Formula	Symmetry	System	Theory	Remark	Result
SrY2Al9	R-3m	neutral interstitial yttrium, supercell of 48 atoms	LDA	-	average DOS within approximately ±0.4 eV of the Fermi level 0.490 states/eV per atom
Sr2B2S5	P1	P substituting for S (site 5 of 5), 1 in 20	sX-LDA	-	calculated largest gap near E_F 1.490 eV; calculated energy gap between occupied and unoccupied states 1.490 eV; total spin magnetic moment of the cell 1 μ_B; maximum site-projected spin moment 0.377 μ_B
Bi2FeAlO6	R-3	cobalt on the iron site, 1 out of 4	r2SCAN+rVV10	not the ground state	substitution energy E_sub 1.4 eV
OsBiSe	P21/c	-	HSE06	-	calculated band gap 1.2 eV
PtNi3Si4 (010) surface	P21/m	3.4 Å thick	PBEsol	-	surface energy 1.7 J m⁻²
Zr3Ti3SiAs2 (10-10) surface	P-62m	6.0 Å thick	HSE06	-	calculated band gap 0.0 eV
NbVS5	P21/m	2D sheet, 1 layer thick	r2SCAN+D3(BJ)	-	average nearest-neighbor distance 2.292 Å; height difference Δz between the highest and lowest atoms 7.274 Å; cell length a 3.307 Å; b 9.731 Å
In4GeS3	Pmmn	-	optPBE-vdW	-	average DOS within approximately ±0.4 eV of the Fermi level 0.252 states/eV per atom